Calculated properties

gaseous PtMe2(PMe3), name: dimethyl(trimethylphosphine)platinum by binary-encounter-Bethe (BEB) theory on G0W0 levels//ωB97X-D3(BJ) (remark: not checked against measurements) => total EI cross section (8 eV) 0.0508 Å², total EI cross section (10 eV) 1.42 Å², total EI cross section (12 eV) 3.03 Å², total EI cross section (15 eV) 6.59 Å², total EI cross section (20 eV) 13.3 Å², total EI cross section (30 eV) 22.2 Å²
gaseous RuMe3, name: trimethylruthenium by binary-encounter-Bethe (BEB) theory on Hartree-Fock orbitals with an ωB97M-V threshold (remark: not checked against measurements) => total EI cross section (8 eV) 0.0687 Å², total EI cross section (10 eV) 0.463 Å², total EI cross section (12 eV) 1.15 Å², total EI cross section (15 eV) 2.78 Å²
gaseous Ru(CO)4(PH3), name: tetracarbonyl(phosphine)ruthenium by binary-encounter-Bethe (BEB) theory on G0W0 levels//ωB97X-D3(BJ) (remark: not checked against measurements) => total EI cross section (8 eV) 0.0314 Å², total EI cross section (10 eV) 0.751 Å², total EI cross section (12 eV) 1.77 Å², total EI cross section (15 eV) 3.43 Å², total EI cross section (20 eV) 7.89 Å², total EI cross section (30 eV) 15.0 Å²
gaseous BF2(NH3), name: amminedifluoroboron by binary-encounter-Bethe (BEB) theory on G0W0 levels//ωB97X-D3(BJ) (remark: not checked against measurements) => total EI cross section (8 eV) 0.125 Å², total EI cross section (10 eV) 0.388 Å², total EI cross section (12 eV) 0.613 Å², total EI cross section (15 eV) 0.952 Å², total EI cross section (20 eV) 2.02 Å², total EI cross section (30 eV) 4.23 Å²
gaseous Mo(MeCp)2, name: bis(methylcyclopentadienyl)molybdenum by binary-encounter-Bethe (BEB) theory on G0W0 levels//ωB97X-D3(BJ) (remark: not checked against measurements) => total EI cross section (8 eV) 1.06 Å², total EI cross section (10 eV) 3.08 Å², total EI cross section (12 eV) 5.41 Å², total EI cross section (15 eV) 9.88 Å², total EI cross section (20 eV) 18.0 Å², total EI cross section (30 eV) 29.0 Å²
gaseous ZnEt(NMe2), name: (dimethylamido)(ethyl)zinc by binary-encounter-Bethe (BEB) theory on G0W0 levels//ωB97X-D3(BJ) (remark: not checked against measurements) => total EI cross section (8 eV) 0.0410 Å², total EI cross section (10 eV) 0.457 Å², total EI cross section (12 eV) 1.13 Å², total EI cross section (15 eV) 2.82 Å², total EI cross section (20 eV) 6.57 Å², total EI cross section (30 eV) 12.1 Å²
gaseous Zr(OMe), name: methoxozirconium by binary-encounter-Bethe (BEB) theory on G0W0 levels//ωB97X-D3(BJ) (remark: not checked against measurements) => total EI cross section (8 eV) 1.65 Å², total EI cross section (10 eV) 3.20 Å², total EI cross section (12 eV) 4.43 Å², total EI cross section (15 eV) 6.05 Å², total EI cross section (20 eV) 8.19 Å², total EI cross section (30 eV) 10.6 Å²
gaseous WCp2H, name: bis(cyclopentadienyl)hydridotungsten by binary-encounter-Bethe (BEB) theory on G0W0 levels//ωB97X-D3(BJ) (remark: not checked against measurements) => total EI cross section (8 eV) 1.06 Å², total EI cross section (10 eV) 2.55 Å², total EI cross section (12 eV) 4.95 Å², total EI cross section (15 eV) 8.96 Å², total EI cross section (20 eV) 15.8 Å², total EI cross section (30 eV) 25.1 Å²
gaseous SnH2(NMe3), name: dihydrido(trimethylamine)tin by binary-encounter-Bethe (BEB) theory on G0W0 levels//ωB97X-D3(BJ) (remark: not checked against measurements) => total EI cross section (8 eV) 0.223 Å², total EI cross section (10 eV) 1.16 Å², total EI cross section (12 eV) 2.49 Å², total EI cross section (15 eV) 4.42 Å², total EI cross section (20 eV) 8.29 Å², total EI cross section (30 eV) 13.4 Å²
gaseous SnMe, name: methyltin by binary-encounter-Bethe (BEB) theory on G0W0 levels//ωB97X-D3(BJ) (remark: not checked against measurements) => total EI cross section (8 eV) 0.439 Å², total EI cross section (10 eV) 1.28 Å², total EI cross section (12 eV) 2.19 Å², total EI cross section (15 eV) 3.43 Å², total EI cross section (20 eV) 5.49 Å², total EI cross section (30 eV) 7.69 Å²
gaseous ReO(NMe2), name: (dimethylamido)oxorhenium by binary-encounter-Bethe (BEB) theory on G0W0 levels//ωB97X-D3(BJ) (remark: not checked against measurements) => total EI cross section (8 eV) 0.151 Å², total EI cross section (10 eV) 0.883 Å², total EI cross section (12 eV) 1.84 Å², total EI cross section (15 eV) 3.60 Å², total EI cross section (20 eV) 6.94 Å², total EI cross section (30 eV) 11.6 Å²
gaseous GaH(NMe3), name: hydrido(trimethylamine)gallium by binary-encounter-Bethe (BEB) theory on G0W0 levels//ωB97X-D3(BJ) (remark: not checked against measurements) => total EI cross section (8 eV) 0.385 Å², total EI cross section (10 eV) 1.20 Å², total EI cross section (12 eV) 2.10 Å², total EI cross section (15 eV) 3.64 Å², total EI cross section (20 eV) 6.96 Å², total EI cross section (30 eV) 11.6 Å²
gaseous Ti(OtBu)2, name: bis(tert-butoxo)titanium by binary-encounter-Bethe (BEB) theory on G0W0 levels//ωB97X-D3(BJ) (remark: not checked against measurements) => total EI cross section (8 eV) 0.244 Å², total EI cross section (10 eV) 0.656 Å², total EI cross section (12 eV) 1.69 Å², total EI cross section (15 eV) 4.73 Å², total EI cross section (20 eV) 11.7 Å², total EI cross section (30 eV) 21.6 Å²
gaseous Zn(iPr), name: isopropylzinc by binary-encounter-Bethe (BEB) theory on G0W0 levels//ωB97X-D3(BJ) (remark: not checked against measurements) => total EI cross section (8 eV) 0.196 Å², total EI cross section (10 eV) 0.636 Å², total EI cross section (12 eV) 1.25 Å², total EI cross section (15 eV) 2.61 Å², total EI cross section (20 eV) 5.27 Å², total EI cross section (30 eV) 9.00 Å²
gaseous MgH(NEtMe), name: (ethylmethylamido)hydridomagnesium by binary-encounter-Bethe (BEB) theory on G0W0 levels//ωB97X-D3(BJ) (remark: not checked against measurements) => total EI cross section (8 eV) 0.0629 Å², total EI cross section (10 eV) 0.507 Å², total EI cross section (12 eV) 1.33 Å², total EI cross section (15 eV) 3.11 Å², total EI cross section (20 eV) 6.58 Å², total EI cross section (30 eV) 11.3 Å²
gaseous SbH2(NiPr2), name: (diisopropylamido)dihydridoantimony by binary-encounter-Bethe (BEB) theory on Hartree-Fock orbitals with an ωB97M-V threshold (remark: not checked against measurements) => total EI cross section (8 eV) 0.0556 Å², total EI cross section (10 eV) 0.625 Å², total EI cross section (12 eV) 1.44 Å², total EI cross section (15 eV) 3.61 Å², total EI cross section (20 eV) 8.78 Å², total EI cross section (30 eV) 16.3 Å²